Calculated properties

Calculations on the tantalum tungsten arsenide TaWAs₂ (Pmm2, no. 25) ([001] axis strained uniaxially by -0.5%) with DFT (PBEsol) yield a lattice parameter a of 3.351 Å, a unit-cell edge length b of 3.403 Å, a lattice parameter c of 5.770 Å, a calculated density of 12.99 g/cm³, a mean distance to the closest neighbouring atom of 2.567 Å and a minimum distance from Ta to its nearest neighbors of 2.582 Å.

With GFN1-xTB (tight binding), we obtain for ordered Sn₀.₅Ge₀.₅C₇ (P4̄m2, no. 115) ((001)-plane biaxial strain: -0.5%) a volume of 7.3 Å³ per atom.

With DFT (PBE), we obtain for the lanthanum iron sulfide LaFeS₃ (R3m, no. 160) (under 3 GPa pressure) a lattice parameter a of 6.433 Å, a lattice parameter c of 7.836 Å, a calculated density of 5.160 g/cm³, a mean distance to the closest neighbouring atom of 2.371 Å, a minimum distance from Fe to its nearest neighbors of 2.196 Å and a maximum first-shell bond length around iron of 2.400 Å.

With r2SCAN meta-GGA, we obtain for a two-dimensional (2D) nanosheet of MoSe₃TaTe (biaxially strained in plane by +1%) a mean distance to the closest neighbouring atom of 2.593 Å, a vertical distance between the top and bottom atoms of 3.500 Å, a minimum distance from Se to its nearest neighbors of 2.549 Å and a maximum first-shell bond length around selenium of 2.603 Å.

Calculations on ordered Ge₀.₃₇₅Si₀.₆₂₅ (Pmm2, no. 25) ((001)-plane biaxial strain: +1.5%) with GFN1-xTB (tight binding) yield a strain-induced change in total energy of 3.715 meV/atom and an average in-plane normal stress (+ tensile, − compressive) of 1.706 GPa.

Calculations on the Lu-Mn-Ga compound Lu₂Mn₅Ga₉ (I4/mmm, no. 139) with DFT (PBE) yield a ΔHf of -0.26 eV atom⁻¹.

With DFT (PBEsol), we obtain for PdPtGe2 (P4mm) a ΔHf of -0.45 eV atom⁻¹.

Calculations on AlBN₂ (P3m1, no. 156) with r2SCAN meta-GGA (remark: doubtful: it includes the strain energy of another functional's geometry) yield a ΔHf of -1.07 eV atom⁻¹.

Calculations on ClNPd₂ (P4̄m2, no. 115) with DFT (PBEsol) yield an elastic stiffness constant C44 of 10.70 GPa, a VRH Poisson's ratio of 0.407, a longitudinal wave velocity of the polycrystalline aggregate of 4.625 km s⁻¹, an isotropic aggregate VS of 1.828 km s⁻¹ and a Debye temperature derived from elastic moduli of 250.8 K.

With r2SCAN meta-GGA, we obtain for La2ScAl3O9 (Cmmm) (at 8 GPa) a computed Eg^dir of 2.912 eV.

Calculations on delta-NTi (under 6 GPa pressure) with GFN1-xTB (tight binding) (remark: without LO-TO splitting) yield a highest optical phonon frequency at Γ of 306 1/cm.

With DFT (PBEsol), we obtain for the Fe-Co-Ni compound Fe₄CoNi (Pm, no. 6) a computed bandgap of 0.00 eV.

With mBJ, we obtain for jadeite (AlNaO₆Si₂) (C2/c, no. 15) a computed bandgap of 7.76 eV.

With SevenNet-0+D3(BJ) (machine-learned potential), we obtain for ordered Ge₀.₅Si₀.₅O₂ (Immm, no. 71) a volume of 8.7 Å³ per atom.

With DFT (PBE), we obtain for ordered In₀.₅Ga₀.₅Te (I222, no. 23) ([100] axis strained uniaxially by +1.5%) a volume of 31.1 Å³ per atom.

With DFT (PBEsol), we obtain for CuPt-ordered InP₀.₅As₀.₅ ((101̄0)-plane biaxial strain: -1.5%) (remark: doubtful: the gap is so narrow that the bands may be crossed or inverted) a computed bandgap of 0.04 eV.